Computed values

Zr-W-Zn compound Zr<sub>4</sub>WZn<sub>3</sub> (P4/mmm, no. 123) by r²SCAN+rVV10 → near-Fermi-level density of states (DOS, window half-width ≈ 0.4 eV) 0.668 states/eV per atom
C40 TaSi2 (P6422), Au substituting for Ta, 5.56% Au by r²SCAN+SOC → near-Fermi-level density of states (DOS, window half-width ≈ 0.4 eV) 0.286 states/eV per atom
Pt9InSn2 (P4/mmm), Au substituting for Pt (site 3 of 4), 1 in 36 by r²SCAN → near-Fermi-level density of states (DOS, window half-width ≈ 0.4 eV) 0.409 states/eV per atom
V-Pd compound VPd (P4/nmm, no. 129), (100) face, 9.2 Å thick layer by PBEsol → near-Fermi-level density of states (DOS, window half-width ≈ 0.2 eV) 1.125 states/eV per atom, spin polarisation in the vicinity of the Fermi level 2.64 %, highest spin moment of any atom 1.135 μ_B
Hf6CN (P-31c) by PBEsol → E<sub>f</sub> -0.73 eV atom⁻¹
Pd2Ag7 (P-62m) by PET-OMAD-S (machine-learned potential) → c<sub>44</sub> 17.44 GPa, ν<sub>VRH</sub> 0.383, longitudinal sound speed in the polycrystalline material 3.918 km/s, transverse sound velocity v<sub>t</sub> of the polycrystalline aggregate 1.706 km/s, Debye temperature Θ<sub>D</sub> from the average sound velocity 226.3 K
SrTa<sub>3</sub>O<sub>6</sub> (strontium tantalum oxide) (R3m, no. 160), neutral Va<sub>Ta</sub>, 50-site supercell, all Δμ = 0 relative to the elemental phases by PBEsol → formation enthalpy -0.10 eV
RaMg2S3 (Immm), (010) surface, 10.4 Å film by HSE06 → calculated E<sub>gap</sub> 3.32 eV
Fe-Co compound FeCo<sub>3</sub> (I4/mmm, no. 139) by r²SCAN → incompressibility 200 GPa
BaSc4Al5 (P4/mmm) by BEEF-vdW → near-Fermi-level density of states (DOS, window half-width ≈ 0.2 eV) 0.554 states/eV per atom
Mo-Rh compound Mo<sub>3</sub>Rh<sub>5</sub> (Amm2, no. 38), neutral Va<sub>Mo</sub> (site 2 of 3), 32-atom cell, Mo-rich growth conditions by r²SCAN → formation enthalpy 2.02 eV
In-Al compound In<sub>5</sub>Al (Cmmm, no. 65), neutral Va<sub>In</sub> (site 1 of 3), 36-atom cell, Al-rich growth conditions by HSE06 (remark: doubtful: it includes the strain energy of another functional's geometry) → formation enthalpy 0.22 eV
Ta-Mo compound Ta<sub>5</sub>Mo (C2/m, no. 12), (100) face, 19.6 Å thick layer by HSE06 (remark: doubtful: it includes the strain energy of another functional's geometry) → surface energy γ 2.64 J/m2
LiMgFeO<sub>3</sub> (lithium magnesium iron oxide) (C2, no. 5), neutral Va<sub>Mg</sub>, simulation box of 36 atoms by HSE06 → calculated maximum gap around the Fermi energy 1.491 eV, calculated energy gap between occupied and unoccupied states 1.491 eV, net magnetic moment of the simulation cell (spin only) 2 μ_B, highest spin moment of any atom 4.146 μ_B
TiW<sub>2</sub>NbO<sub>8</sub> (titanium tungsten niobium oxide) (Cmm2, no. 35), (010) face, 10.3 Å thick layer by LDA → near-Fermi-level density of states (DOS, window half-width ≈ 0.2 eV) 0.419 states/eV per atom
ilmenite NiO₃Ti (R3̄, no. 148), substitutional potassium on the titanium site, 1 out of 8 by PBEsol+SOC (remark: not the ground state) → net magnetic moment of the simulation cell (spin only) 12.98 μ_B, highest spin moment of any atom 1.492 μ_B, magnitude of the largest atomic orbital magnetic moment 0.144 μ_B